monoclinic CsZn2I5 [C2] by HSE06 → CBM effective mass 0.37 m_e